Calculated properties

* amorphous InGaZnO_x (In/Ga/Zn molar ratio 1/1/4), In atom (bonded to 5 O at 2.05 to 2.26 Å), defect-free, melt-quenched sample 5: HSE06 on r2SCAN geometries (remark: such values missed their lab check, which had only other elements; a learned potential made the glass; the sign means little, as η is near 1) nuclear quadrupole interaction constant C_Q(¹¹⁵In) -148 MHz
* O vacancy in amorphous Ga–Zn–O with a cation ratio Ga:Zn of 1:2, average over sites: HSE06 + transition-state theory with r2SCAN prefactors (remark: a learned potential made the glass; not checked against measurements) log10 of the vacancy hop rate (s⁻¹), lowest-barrier hop, charge state +2, 100 °C 2.6, log10 of the vacancy hop rate (s⁻¹), lowest-barrier hop, charge state +2, 250 °C 5.5, log10 of the vacancy hop rate (s⁻¹), lowest-barrier hop, charge state +2, 400 °C 7.2
* non-crystalline Ga-Zn oxide of metal composition Ga:Zn = 5:1, Ga atom (bonded to 4 O at 1.82 to 1.88 Å) (the higher in coupling of 2 such), defect-free, melt-quenched sample 3: HSE06 on r2SCAN geometries (remark: such values missed their lab check; a learned potential made the glass) ⁷¹Ga NMR quadrupolar coupling parameter C_Q 17.3 MHz
* reactant-side complex (gas-phase insertion, WOCl₄ + SiHCl → WO(SiHCl₂)Cl₃), calculated as a singlet: PW6B95-D3(BJ)//ωB97X-D3(BJ) (remark: not checked against measurements) 298 K enthalpy referenced to the isolated reactants -80.1 kJ/mol